First-principles data

Compound & Symmetry & System & Method & Remark & Result \\
\hline
NbWTe4 & P-6m2 & under uniaxial strain of -0.5% in the [1-100] direction & rev-vdW-DF2 & - & lattice constant a 3.588 Å; lattice constant c 13.91 Å; density 8.401 g/cm³; mean distance to the nearest neighbour 2.767 Å; shortest distance from Nb to its first shell of neighbours 2.790 Å; longest distance from Nb to its first shell of neighbours 2.793 Å \\
Pt3Ni4Ge3Si & P3m1 & +0.8% isotropic strain within the (0001) plane & PBEsol & - & volume 14.0 Å³/atom \\
PbBrI & - & 2D form & PBE+D3(BJ) & - & calculated band gap 2.76 eV \\
Pb5S4Se & I-4m2 & - & optB86b-vdW+U & doubtful & mean electron effective mass 0.57 m_e \\
VTe2 & - & 2D form & PBE & - & work function 4.57 eV \\
Pb2TiSnO6 & Amm2 & - & MACE-MPA-0 (machine-learned potential) & - & lowest optical phonon at the zone centre (negative if imaginary) -70.38 cm⁻¹ \\
Ga3AlS6 & R3 & - & MACE-MPA-0 (machine-learned potential) & without LO-TO splitting & highest zone-center phonon frequency 340 cm-1 \\
NbSiC2 & P-4m2 & - & PBE & without LO-TO splitting & highest zone-center phonon frequency 677 cm-1 \\
AgAuSe & P6_3/mmc & - & PET-MAD-S 1.6 (machine-learned potential) & doubtful: it relaxed to a cell whose proportions differ from the given one's by over 8% & formation energy 0.09 eV/atom \\
YPt2Ga2 & I4/mmm & -1.5% biaxial strain in the (110) plane & optB88-vdW & - & calculated band gap 0.00 eV \\
CsKTeCl6 & F-43m & - & WC & - & hole mass (harmonic mean over directions) 2.396 m_e \\
SnS2 & - & 2D form, +2% uniaxial strain along the shortest lattice vector & MACE-MPA-0 (machine-learned potential) & without LO-TO splitting & highest zone-center phonon frequency 315 cm-1 \\